PBE+D3(BJ) predicts that the (10-10) surface of O1 Zn1 (thickness t = 11.2 Å) (remark: doubtful: it includes the strain energy of another functional's geometry) has a surface energy σ of 1.20 J m-2. HSE06@PBE gives the (11-20) surface of Zn2SeTe [P3m1] (6.2 Å film) a VBM depth below vacuum of 6.15 eV. PBEsol predicts that Bi substituting for Ti in ZrTiO4 [I-4m2] (under -1% of biaxial strain in the (001) plane, 1 in 5) (remark: doubtful) has a substitutional energy of 7.43 eV. r2SCAN+rVV10 gives a sheet of Janus SnSSe [P3m1] (4 layers) (remark: doubtful) a VBM depth below vacuum of 6.67 eV. LDA (VWN) gives NaBaGa3P4 [P-43m] (remark: doubtful) a N(E) within ~0.4 eV of E_F of 0.200 states/eV per atom. SCAN predicts that N substituting for C (next to 4 Hf and 2 V) in VHf2NbC4 [Pmmm] (6.25% N) has a N(E) within ~0.4 eV of E_F of 0.324 states/eV per atom. LDA predicts that the (010) surface of Ge2 Sn1 Te3 [Cm] (thickness t = 4.3 Å) has a calculated lowest direct band-gap energy E_dir of 0.613 eV. PBEsol gives the (11-20) surface of V2CO [R-3m] (5.9 Å film) a mean NN distance of 1.956 Å, an extent of the slab's atomic coordinates along the surface normal of 4.637 Å and a smallest interatomic separation of 1.924 Å. PBE0@PBE predicts that the (11-20) surface of Al2PSb [R3m] (8.3 Å film) has a VBM depth below vacuum of 5.81 eV. PET-MAD-S 1.6 (machine-learned potential) predicts that the (11-20) surface of C2 Nb1 Si1 [P63mc] (thickness t = 6.4 Å) has a surface energy σ of 1.88 J m-2. PBEsol gives the (10-10) surface of O6 Te1 W1 [R-3] (thickness t = 7.3 Å) a mean NN distance of 1.812 Å, an extent of the slab's atomic coordinates along the surface normal of 8.504 Å and a smallest interatomic separation of 1.697 Å. HSE06@PBE predicts that the (10-10) surface of wurtzite MgSe (thickness t = 18.3 Å) has a calculated lowest direct band-gap energy E_dir of 3.532 eV. Measurements on bulk MgSe (zinc blende, F-43m) find a band gap of 4.05 eV (300 K). PBEsol gives zinc blende CdS a bulk modulus K of 62 GPa. In experiments on CdS (wurtzite, P63mc), the bulk modulus is 62.6 GPa. PET-OMat-S (machine-learned potential) predicts that neutral Ge_Pt (next to 2 Ge and 4 Si) in Ge1 Pt2 Si1 [Pmma] (32-atom cell, chemical potentials of the pure elements) has a formation energy of 2.82 eV. PBE gives CuPt-ordered In2AsSb a N(E) within ~0.4 eV of E_F of 0.040 states/eV per atom. PBE+D3(BJ) predicts that S2 V1 [P-3m1] has a mean atomic volume of 15.9 Å^3/atom. PET-OMAD-S (machine-learned potential) gives Al3 Ga4 P7 [R3m] a bulk modulus K of 80 GPa. r2SCAN+rVV10 predicts that the (311) surface of Rh (thickness t = 4.6 Å) has a N(E) within ~0.2 eV of E_F of 1.825 states/eV per atom. PBE gives neutral V_N in N2 Ni1 O6 [Pa-3] (36-atom cell, chemical potentials of the pure elements) a formation energy of 2.48 eV. PBEsol predicts that C3 Hf3 N1 Zr1 [R3m] has a N(E) within ~0.4 eV of E_F of 0.164 states/eV per atom. LDA gives Ag1 Ga8 Pt1 [C222] a N(E) within ~0.4 eV of E_F of 0.362 states/eV per atom. LDA predicts that Mo4 Ta1 Ti1 W2 [R-3m] has a N(E) within ~0.4 eV of E_F of 0.588 states/eV per atom. PBEsol predicts that PtNiAl2 [P21] has a mean atomic volume of 13.3 Å^3/atom. PBEsol predicts that neutral V_Ge (site 1 of 3) in Ge3 N8 Si2 Sn1 [Pm] (supercell of 28 atoms) has a net spin magnetisation per cell of 3.999 μB and a highest spin moment of any atom of 0.957 μB.